Relaxed structures from a DFT study of the aqueous equilibrium [Fe(C6H4O2)2(H2O)2]⁻ + C6H4O2²⁻ ⇌ [Fe(C6H4O2)3]³⁻ + 2 H2O; ligand, in any protonation state: catecholate

They can include metastable forms and fragments. Learned potentials proposed many of the starting structures.

A dissolved species (18 C, 1 Fe, 12 H and 6 O atoms, charge -3, sextet), relaxed in B3LYP-D4 in a continuum of water:
37
pbc="F F F"
Fe 0.03 -0.014 -0.033
O -0.026 -0.169 2.011
C -0.063 1.013 2.626
C -0.127 1.17 4.018
C -0.172 2.452 4.595
C -0.155 3.587 3.78
C -0.092 3.449 2.382
C -0.043 2.179 1.789
O 0.028 1.973 0.473
H -0.141 0.276 4.649
H -0.221 2.555 5.683
H -0.191 4.586 4.224
H -0.078 4.332 1.735
O 0.44 0.442 -1.989
C 1.734 0.337 -2.292
C 2.267 0.616 -3.559
C 3.644 0.473 -3.806
C 4.498 0.049 -2.784
C 3.981 -0.234 -1.507
C 2.611 -0.095 -1.242
O 2.054 -0.336 -0.055
H 1.59 0.946 -4.354
H 4.042 0.696 -4.8
H 5.569 -0.063 -2.972
H 4.642 -0.566 -0.7
O -1.991 0.036 -0.383
C -2.528 -1.176 -0.528
C -3.893 -1.406 -0.751
C -4.388 -2.715 -0.884
C -3.518 -3.805 -0.796
C -2.145 -3.593 -0.575
C -1.633 -2.294 -0.44
O -0.345 -2.019 -0.237
H -4.568 -0.546 -0.817
H -5.457 -2.875 -1.057
H -3.899 -4.825 -0.899
H -1.456 -4.44 -0.505

A dissolved species (18 C, 1 Fe, 12 H and 6 O atoms, charge -3, sextet), relaxed in B3LYP-D4 in a continuum of water:
37
pbc="F F F"
Fe 0.003 0.018 -0.014
O -0.24 -1.424 -1.453
C 0.903 -2.019 -1.796
C 0.998 -3.046 -2.747
C 2.239 -3.635 -3.046
C 3.397 -3.198 -2.397
C 3.322 -2.166 -1.444
C 2.093 -1.567 -1.132
O 1.949 -0.582 -0.245
H 0.086 -3.382 -3.251
H 2.293 -4.438 -3.787
H 4.364 -3.655 -2.625
H 4.223 -1.815 -0.931
O -0.207 -1.169 1.645
C -1.468 -1.267 2.066
C -1.866 -2.017 3.182
C -3.219 -2.081 3.559
C -4.184 -1.392 2.82
C -3.804 -0.632 1.699
C -2.459 -0.556 1.309
O -2.025 0.15 0.265
H -1.102 -2.554 3.754
H -3.511 -2.674 4.431
H -5.238 -1.441 3.109
H -4.553 -0.087 1.116
O -0.051 1.506 -1.422
C 0.29 2.7 -0.937
C 0.322 3.876 -1.701
C 0.703 5.099 -1.12
C 1.056 5.152 0.23
C 1.029 3.984 1.012
C 0.647 2.756 0.452
O 0.586 1.612 1.134
H 0.045 3.824 -2.758
H 0.72 6.006 -1.731
H 1.356 6.101 0.685
H 1.304 4.016 2.071

A dissolved species (18 C, 1 Fe, 14 H and 7 O atoms, charge -3, sextet), relaxed in B3LYP-D4 in a continuum of water:
40
pbc="F F F"
Fe 0.896 -0.239 0.144
O 0.551 1.532 1.064
C -0.018 2.626 0.567
C -1.267 3.081 1.037
C -1.865 4.248 0.546
C -1.22 4.993 -0.446
C 0.017 4.558 -0.938
C 0.622 3.393 -0.454
O 1.836 3.034 -0.952
H -1.759 2.491 1.816
H -2.833 4.57 0.939
H -1.673 5.907 -0.84
H 0.537 5.124 -1.716
O -0.614 -1.185 1.229
C -0.163 -1.783 2.326
C -0.977 -2.461 3.248
C -0.419 -3.073 4.384
C 0.959 -3.013 4.609
C 1.791 -2.338 3.697
C 1.252 -1.721 2.56
O 1.978 -1.057 1.658
H -2.055 -2.504 3.066
H -1.069 -3.596 5.091
H 1.396 -3.489 5.492
H 2.871 -2.284 3.864
O -0.436 0.247 -1.317
C -0.517 -0.655 -2.296
C -1.379 -0.539 -3.396
C -1.405 -1.528 -4.395
C -0.565 -2.641 -4.297
C 0.304 -2.775 -3.2
C 0.342 -1.8 -2.192
O 1.13 -1.862 -1.121
H -2.031 0.338 -3.463
H -2.083 -1.422 -5.246
H -0.582 -3.414 -5.072
H 0.963 -3.645 -3.115
O 2.585 0.615 -0.627
H 2.804 0.215 -1.48
H 2.096 2.053 -0.773

A dissolved species (18 C, 1 Fe, 14 H and 7 O atoms, charge -3, sextet), relaxed in B3LYP-D4 in a continuum of water:
40
pbc="F F F"
Fe -0.239 -0.707 -0.169
O -0.952 -2.522 0.38
C -1.67 -2.489 1.505
C -2.265 -3.616 2.089
C -3.001 -3.5 3.281
C -3.146 -2.253 3.895
C -2.559 -1.111 3.322
C -1.822 -1.208 2.133
O -1.24 -0.172 1.529
H -2.145 -4.588 1.6
H -3.459 -4.389 3.724
H -3.719 -2.159 4.822
H -2.67 -0.13 3.795
O -1.824 -0.345 -1.442
C -1.767 0.858 -2.009
C -2.698 1.337 -2.943
C -2.564 2.626 -3.489
C -1.498 3.445 -3.106
C -0.555 2.981 -2.172
C -0.673 1.699 -1.618
O 0.184 1.188 -0.733
H -3.53 0.69 -3.238
H -3.301 2.984 -4.214
H -1.394 4.447 -3.53
H 0.284 3.613 -1.866
O 1.539 -0.88 0.696
C 2.635 -0.124 0.549
C 3.038 0.757 1.568
C 4.192 1.547 1.455
C 4.965 1.461 0.295
C 4.58 0.593 -0.737
C 3.426 -0.217 -0.652
O 3.089 -1.044 -1.635
H 2.418 0.807 2.469
H 4.476 2.22 2.269
H 5.868 2.068 0.184
H 5.182 0.523 -1.648
O 0.702 -1.686 -1.877
H 0.388 -1.295 -2.706
H 1.725 -1.41 -1.773

A dissolved species with 12 outer waters (18 C, 1 Fe, 36 H and 18 O atoms, charge -3, sextet), relaxed in B3LYP-D4 in a continuum of water:
73
pbc="F F F"
Fe 0.195 -0.138 0.057
O 0.179 -1.488 -1.485
C 1.406 -1.923 -1.825
C 1.647 -2.797 -2.893
C 2.956 -3.206 -3.19
C 4.027 -2.743 -2.42
C 3.798 -1.872 -1.343
C 2.495 -1.462 -1.033
O 2.198 -0.636 -0.014
H 0.802 -3.152 -3.488
H 3.133 -3.886 -4.027
H 5.049 -3.057 -2.652
H 4.628 -1.506 -0.734
O -0.168 -1.417 1.591
C -1.452 -1.469 1.96
C -1.924 -2.228 3.04
C -3.29 -2.235 3.36
C -4.193 -1.478 2.607
C -3.734 -0.711 1.522
C -2.376 -0.709 1.187
O -1.87 -0.026 0.144
H -1.212 -2.817 3.625
H -3.645 -2.833 4.203
H -5.257 -1.476 2.859
H -4.429 -0.115 0.925
O 0.307 1.432 -1.249
C 0.547 2.604 -0.651
C 0.691 3.822 -1.333
C 0.946 5.005 -0.622
C 1.058 4.979 0.772
C 0.918 3.77 1.469
C 0.663 2.58 0.773
O 0.519 1.389 1.358
H 0.605 3.833 -2.422
H 1.057 5.947 -1.165
H 1.256 5.902 1.324
H 1.004 3.738 2.558
O -0.998 1.686 -3.591
H -0.481 1.605 -2.744
H -1.9 1.934 -3.29
O 1.488 1.11 3.822
H 1.073 1.247 2.926
H 1.508 0.131 3.911
O 3.834 -1.205 2.109
H 4.065 -0.309 2.436
H 3.25 -1.014 1.331
O -3.433 -0.623 -1.971
H -2.85 -0.367 -1.207
H -2.779 -0.854 -2.677
O -1.295 -3.731 -0.836
H -2.243 -3.485 -0.79
H -0.821 -2.893 -1.048
O 4.049 1.554 2.79
H 3.15 1.467 3.189
H 3.89 1.694 1.828
O -2.651 2.553 0.09
H -1.834 3.077 0.086
H -2.338 1.61 0.14
O -3.579 2.14 -2.511
H -3.284 2.417 -1.612
H -3.682 1.167 -2.412
O -4.046 -3.014 -0.749
H -4.167 -2.713 0.166
H -3.903 -2.171 -1.248
O -1.335 -1.06 -3.688
H -1.204 -0.088 -3.801
H -0.772 -1.268 -2.898
O 1.571 -1.713 3.635
H 2.439 -1.631 3.175
H 0.915 -1.663 2.889
O 3.665 1.636 0.014
H 3.048 2.346 -0.223
H 3.114 0.809 -0.03

A dissolved species with 12 outer waters (18 C, 1 Fe, 36 H and 18 O atoms, charge -3, sextet), relaxed in B3LYP-D4 in a continuum of water:
73
pbc="F F F"
Fe 0.241 0.272 0.083
O -0.143 -1.264 -1.201
C 0.949 -1.888 -1.639
C 0.93 -2.973 -2.529
C 2.133 -3.578 -2.934
C 3.355 -3.1 -2.453
C 3.389 -2.015 -1.562
C 2.2 -1.398 -1.149
O 2.146 -0.365 -0.302
H -0.033 -3.341 -2.893
H 2.106 -4.423 -3.627
H 4.291 -3.569 -2.768
H 4.342 -1.637 -1.183
O 0.097 -0.873 1.805
C -1.182 -1.089 2.161
C -1.561 -1.951 3.196
C -2.92 -2.136 3.501
C -3.9 -1.457 2.772
C -3.533 -0.584 1.735
C -2.18 -0.386 1.422
O -1.748 0.43 0.459
H -0.784 -2.48 3.755
H -3.206 -2.814 4.309
H -4.958 -1.6 3.007
H -4.292 -0.044 1.163
O 0.102 1.652 -1.394
C 0.344 2.904 -0.992
C 0.22 4.03 -1.816
C 0.501 5.31 -1.31
C 0.904 5.469 0.019
C 1.029 4.349 0.857
C 0.752 3.069 0.364
O 0.837 1.95 1.107
H -0.096 3.896 -2.854
H 0.402 6.181 -1.962
H 1.121 6.466 0.413
H 1.339 4.46 1.9
O -0.598 1.006 -3.885
H 0.098 0.391 -4.202
H -0.311 1.278 -2.97
O -2.608 -2.149 -1.528
H -1.659 -1.863 -1.388
H -3.055 -1.923 -0.697
O -3.071 -0.044 -3.329
H -2.938 -0.822 -2.74
H -2.159 0.259 -3.566
O 3.41 -2.244 3.151
H 2.795 -2.699 2.532
H 2.823 -1.58 3.586
O 4.242 -0.2 1.378
H 4.063 -0.949 1.991
H 3.493 -0.25 0.724
O -5.998 1.654 -0.308
H -5.053 1.641 -0.614
H -6.174 0.746 -0.023
O -0.835 2.193 3.253
H -1.341 1.367 3.293
H -0.232 2.071 2.478
O -3.422 1.712 -1.182
H -3.357 1.15 -1.989
H -2.818 1.256 -0.534
O 1.607 -0.305 3.996
H 1.034 -0.508 3.213
H 2.096 0.501 3.711
O 1.429 -0.742 -4.769
H 1.239 -1.115 -5.644
H 1.384 -1.505 -4.162
O 2.958 1.83 2.777
H 3.525 1.176 2.305
H 2.178 1.932 2.171
O 1.414 -3.204 1.443
H 1.732 -3.185 0.526
H 0.915 -2.349 1.546
